DFT-PBEsol predicts that orthorhombic Sr2Au3CuGa4 in C222 has a density of states within about 0.4 eV of the Fermi level of 0.454 states/eV per atom.
WC predicts that tetragonal Hf3Sc3Ru4Ni2 in I4/mmm has a density of states within about 0.4 eV of the Fermi level of 0.474 states/eV per atom.
BEEF-vdW predicts that a neutral Nb-site vacancy (VNb) in tetragonal NbPt3 in I4/mmm (simulation box of 36 atoms) has a density of states within about 0.4 eV of the Fermi level of 0.655 states/eV per atom.
DFT-r2SCAN predicts that Nb2Ru2Au in P4/mbm has a density of states within about 0.4 eV of the Fermi level of 0.609 states/eV per atom.
r2SCAN+SOC predicts that orthorhombic Pd2Bi in Cmc21 has a density of states within about 0.4 eV of the Fermi level of 0.352 states/eV per atom.
DFT-HSE06 gives a neutral B interstitial defect (B_i) in triclinic Rh2Ga5 in P-1 (simulation box of 28 atoms) a density of states within about 0.4 eV of the Fermi level of 0.207 states/eV per atom.
DFT-r2SCAN gives Cr substituting for Ti in beta-Ti3Au in Pm-3n (1 in 24) (remark: doubtful: the cells may be in different spin or electronic states, so their differences needn't come from the stated change) a density of states within about 0.4 eV of the Fermi level of 0.842 states/eV per atom and a net spin moment of the cell of 0.603 μB.
OFR2 predicts that tetragonal ScCoFeSi2 in I-4m2 has a density of states within about 0.4 eV of the Fermi level of 0.584 states/eV per atom.
DFT-r2SCAN predicts that MgPd5Al2 in Fmmm has a density of states within about 0.4 eV of the Fermi level of 0.331 states/eV per atom.
DFT-PBEsol predicts that a neutral Au antisite on the Mn site (AuMn) in cubic MnAuCuAl in F-43m (simulation box of 32 atoms) has a density of states within about 0.4 eV of the Fermi level of 0.367 states/eV per atom, a spin polarisation near the Fermi level of -19.03 %, a net spin moment of the cell of 25.6 μB and a largest spin moment on one atom of 3.519 μB.
TM gives Ti replacing Mn (TiMn) in Cu2Sb-type MnAlGe in P4/nmm (site fraction 1/8) a density of states within about 0.4 eV of the Fermi level of 0.342 states/eV per atom, a spin polarisation near the Fermi level of 21.61 %, a net spin moment of the cell of 15.37 μB and a largest spin moment on one atom of 2.355 μB.
DFT-PBEsol gives triclinic Mg3ZnGa4 in P-1 a density of states within about 0.4 eV of the Fermi level of 0.370 states/eV per atom.
optB86b-vdW predicts that Ta replacing Sc (TaSc) in tetragonal ScHfIr2 in P4/mmm (site fraction 1/8) (remark: doubtful) has a density of states within about 0.4 eV of the Fermi level of 0.693 states/eV per atom.
DFT-r2SCAN gives Au replacing Co (AuCo) (site 1 of 4) in monoclinic Co4Si5 in P21/m (site fraction 1/16) a density of states within about 0.4 eV of the Fermi level of 0.235 states/eV per atom.
mBEEF gives orthorhombic Ta13W3 in Amm2 a density of states within about 0.4 eV of the Fermi level of 1.133 states/eV per atom.
r2SCAN+D3(BJ) predicts that tetragonal MgV2Pd9 in P4/mmm has a density of states within about 0.4 eV of the Fermi level of 0.856 states/eV per atom, a spin polarisation near the Fermi level of 36.34 % and a largest spin moment on one atom of 1.500 μB.